Ge-doped anatase TiO2 (1 Ge replacing Ti per 16 f.u.), space group P-4m2, zero stress | r²SCAN+rVV10 (remark: not checked against measurements) | mean bond distance around Ti 1.944 Å | ECoN(Ti) 6 | mean bond distance around Ge 1.897 Å | ECoN(Ge) 6
anatase TiO2 with 1 Ca for Ti and 2 F for O in 16 formula units, lowest arrangement found, stress-free, space group P-4m2 | r²SCAN+rVV10 (remark: not checked against measurements) | mean bond distance around Ti 1.935 Å | minimum Ti bond distance d_min 1.830 Å | ECoN(Ti) 5.8 | maximum displacement of titanium atoms from their ideal sites 0.16 Å | mean bond distance around Ca 2.290 Å | minimum Ca bond distance d_min 2.284 Å
anatase TiO2 co-doped with 2 Sc and 1 W on Ti sites per 16 formula units, most stable of the configurations tested, unstressed P-4m2 structure | r²SCAN+rVV10 (remark: not checked against measurements; functionals give different space groups) | mean bond distance around Ti 1.947 Å | minimum Ti bond distance d_min 1.902 Å | ECoN(Ti) 5.9 | maximum displacement of titanium atoms from their ideal sites 0.13 Å | mean bond distance around Sc 2.056 Å | minimum Sc bond distance d_min 2.018 Å
rutile-structured TiO2 with Ti-site Ge substitution (1 in 8 f.u.), (101) layer lattice-matched to SnO2 by in-plane strain, P1 symmetry | r²SCAN+rVV10 (remark: not checked against measurements) | mean bond distance around Ti 1.944 Å | minimum Ti bond distance d_min 1.847 Å | ECoN(Ti) 5.2 | maximum displacement of titanium atoms from their ideal sites 0.21 Å | mean bond distance around Ge 1.905 Å | minimum Ge bond distance d_min 1.868 Å
rutile-type TiO2 with 1 Ba and 2 Ta substituted on the Ti sublattice per 16-formula-unit cell, stress-free P1 structure, lowest-energy arrangement identified | r²SCAN+rVV10 (remark: not checked against measurements; the rutile cell is partly reconstructed; the rutile cell can't hold a distortion that may lower it) | mean bond distance around Ti 1.944 Å | minimum Ti bond distance d_min 1.790 Å | ECoN(Ti) 5.4 | maximum displacement of titanium atoms from their ideal sites 0.42 Å | mean bond distance around Ta 1.979 Å | minimum Ta bond distance d_min 1.884 Å
α-PbO2-type TiO2 with 2 Ge substituted for Ti per 8 formula units, one quasi-random cell, stress-free, space group Pc | r²SCAN+rVV10 (remark: not checked against measurements; the α-PbO2-type cell's phonons weren't tested) | mean bond distance around Ti 1.940 Å | ECoN(Ti) 5.6 | mean bond distance around Ge 1.899 Å | ECoN(Ge) 5.9
Ga/Ta-substituted SrTiO3 in the perovskite structure (1 Ti-site Ga and 1 Ti-site Ta per 4 f.u.), stress-free P4 structure, lowest-energy arrangement identified | r²SCAN+rVV10 (remark: not checked against measurements) | mean bond distance around Ti 1.953 Å | minimum Ti bond distance d_min 1.883 Å | ECoN(Ti) 5.9 | maximum displacement of titanium atoms from their ideal sites 0.06 Å | maximum displacement of oxygen atoms from their ideal sites 0.34 Å
brookite TiO2 with 2 Dy substituting for Ti and 1 O vacancy per 16 formula units, stress-free P1 structure, lowest-energy arrangement identified | r²SCAN+rVV10 (remark: not checked against measurements; the brookite cell is partly reconstructed; the brookite cell's phonons weren't tested) | mean bond distance around Ti 1.922 Å | ECoN(Ti) 5.3 | mean bond distance around Dy 2.240 Å | ECoN(Dy) 6.1
a (101) superlattice of rutile TiO2 and SiO2, 1 and 3 cation planes in turn, stress-free, space group P21 | r²SCAN+rVV10 (remark: not checked against measurements) | mean bond distance around Ti 1.927 Å | minimum Ti bond distance d_min 1.893 Å | ECoN(Ti) 5.9 | maximum displacement of titanium atoms from their ideal sites 0.04 Å | mean bond distance around Si 1.784 Å | minimum Si bond distance d_min 1.747 Å
alpha-PbO2-type polymorph of TiO2 with 1 lanthanum and 1 tantalum co-substituted for titanium in every 16 formula units, stress-free P1 structure, lowest-energy arrangement identified | r²SCAN+rVV10 (remark: not checked against measurements; the α-PbO2-type cell is partly reconstructed; the α-PbO2-type cell's phonons weren't tested) | mean bond distance around Ti 1.940 Å | ECoN(Ti) 5.4 | mean bond distance around Ta 2.021 Å | ECoN(Ta) 6.1 | mean bond distance around La 2.350 Å | ECoN(La) 6.4
anatase TiO2:Ga (2 Ga replacing Ti, 1 O vacancy, 16-formula-unit cell), most stable of the configurations tested, unstressed P2/m structure | r²SCAN+rVV10 (remark: not checked against measurements; its symmetry isn't settled) | mean bond distance around Ti 1.935 Å | minimum Ti bond distance d_min 1.777 Å | ECoN(Ti) 5.8 | maximum displacement of titanium atoms from their ideal sites 0.25 Å | mean bond distance around Ga 1.919 Å | minimum Ga bond distance d_min 1.895 Å
rutile TiO2, (111) film at +3% biaxial strain, space group Cc | r²SCAN+rVV10 (remark: not checked against measurements) | mean bond distance around Ti 1.958 Å | minimum Ti bond distance d_min 1.852 Å | ECoN(Ti) 5.6 | maximum displacement of titanium atoms from their ideal sites 0.16 Å | maximum displacement of oxygen atoms from their ideal sites 0.03 Å
rutile TiO2 with 2 Y for Ti and 1 O vacancy in 8 formula units, lowest arrangement found, (110) film clamped to the lattice of SnO2, space group Imm2 | r²SCAN+rVV10 (remark: not checked against measurements; for one orientation of the dopants) | mean bond distance around Ti 1.911 Å | minimum Ti bond distance d_min 1.765 Å | ECoN(Ti) 4.8 | maximum displacement of titanium atoms from their ideal sites 0.44 Å | mean bond distance around Y 2.253 Å | minimum Y bond distance d_min 2.228 Å
Sn-doped anatase TiO2 (6 Sn replacing Ti per 8 f.u.), one special quasirandom structure, stress-free, space group C2/m | r²SCAN+rVV10 (remark: not checked against measurements) | mean bond distance around Ti 1.969 Å | ECoN(Ti) 6 | mean bond distance around Sn 2.052 Å | ECoN(Sn) 6
TiO2 in its rutile form, (001)-oriented film, in-plane lattice constants fixed to those of MoO2, space group I-4 | r²SCAN+rVV10 (remark: not checked against measurements) | mean bond distance around Ti 1.928 Å | minimum Ti bond distance d_min 1.838 Å | ECoN(Ti) 4.9 | maximum displacement of titanium atoms from their ideal sites 0.24 Å | maximum displacement of oxygen atoms from their ideal sites 0.07 Å
anatase TiO2:Sr,H (1 Sr replacing Ti, 2 interstitial H, 8-formula-unit cell), stress-free P2 structure, lowest-energy arrangement identified | r²SCAN+rVV10 (remark: not checked against measurements) | mean bond distance around Ti 1.931 Å | minimum Ti bond distance d_min 1.818 Å | ECoN(Ti) 5.6 | maximum displacement of titanium atoms from their ideal sites 0.27 Å | mean bond distance around Sr 2.468 Å | minimum Sr bond distance d_min 2.432 Å
rutile TiO2 with 1 Zr for Ti in 8 formula units, (001) film at +2% biaxial strain, space group C2 | r²SCAN+rVV10 (remark: not checked against measurements) | mean bond distance around Ti 1.955 Å | minimum Ti bond distance d_min 1.858 Å | ECoN(Ti) 5.6 | maximum displacement of titanium atoms from their ideal sites 0.21 Å | mean bond distance around Zr 2.086 Å | minimum Zr bond distance d_min 2.066 Å
Sn-doped anatase TiO2 (1 Sn replacing Ti per 8 f.u.), (101) film, 0% epitaxial strain, P-42m structure | r²SCAN+rVV10 (remark: not checked against measurements) | mean bond distance around Ti 1.949 Å | minimum Ti bond distance d_min 1.904 Å | ECoN(Ti) 5.9 | maximum displacement of titanium atoms from their ideal sites 0.07 Å | mean bond distance around Sn 2.032 Å | minimum Sn bond distance d_min 2.014 Å
anatase TiO2 co-doped with 1 N and 1 F on O sites per 8 formula units, lowest arrangement found, stress-free, space group Cmm2 | r²SCAN+rVV10 (remark: not checked against measurements) | mean bond distance around Ti 1.946 Å | minimum Ti bond distance d_min 1.826 Å | ECoN(Ti) 5.8 | maximum displacement of titanium atoms from their ideal sites 0.13 Å | maximum displacement of oxygen atoms from their ideal sites 0.06 Å | maximum displacement of nitrogen atoms from their ideal sites 0.00 Å
(In + V)-doped rutile TiO2 (8-f.u. cell, Ti sites substituted with 1 In and 1 V), stress-free P1 structure, lowest-energy arrangement identified | r²SCAN+rVV10 (remark: not checked against measurements) | mean bond distance around Ti 1.940 Å | minimum Ti bond distance d_min 1.811 Å | ECoN(Ti) 5.5 | maximum displacement of titanium atoms from their ideal sites 0.19 Å | mean bond distance around V 1.782 Å | minimum V bond distance d_min 1.721 Å
TiO2:Al,Cl (rutile, 2 Al_Ti + 2 Cl_O in 8 f.u.), most stable of the configurations tested, unstressed, monoclinic Cm | r²SCAN+rVV10 (remark: not checked against measurements) | mean bond distance around Ti 1.917 Å | minimum Ti bond distance d_min 1.750 Å | ECoN(Ti) 4.9 | maximum displacement of titanium atoms from their ideal sites 0.52 Å | mean bond distance around Al 1.901 Å | minimum Al bond distance d_min 1.812 Å
anatase TiO2 co-doped with 1 Y and 1 Sb on Ti sites per 8 formula units, stress-free P1 structure, lowest-energy arrangement identified | r²SCAN+rVV10 (remark: not checked against measurements) | mean bond distance around Ti 1.939 Å | ECoN(Ti) 5.7 | mean bond distance around Y 2.214 Å | ECoN(Y) 5.8 | mean bond distance around Sb 1.970 Å | ECoN(Sb) 6
α-PbO2-structured TiO2 with 1 Ti replaced by B and 1 O replaced by F in a cell of 8 formula units, stress-free P1 structure, lowest-energy arrangement identified | r²SCAN+rVV10 (remark: not checked against measurements; the α-PbO2-type cell's phonons weren't tested) | mean bond distance around Ti 1.930 Å | ECoN(Ti) 5.4 | mean bond distance around B 1.386 Å | ECoN(B) 3
(Al, Cl) co-doped anatase TiO2 (1 Al_Ti + 1 Cl_O in 8 f.u.), stress-free P1 structure, lowest-energy arrangement identified | r²SCAN+rVV10 (remark: not checked against measurements) | mean bond distance around Ti 1.939 Å | ECoN(Ti) 5.5 | mean bond distance around Al 1.897 Å | ECoN(Al) 5.2